Calculated properties

## NiAs-type NiS
WC results
DOS within ~0.2 eV of E_F: 0.661 states/eV per atom
mean Fermi velocity ⟨v_F⟩: 3.341 10⁵ m/s

## B1 SrTe
LAK results
formation enthalpy: -1.9 eV atom⁻¹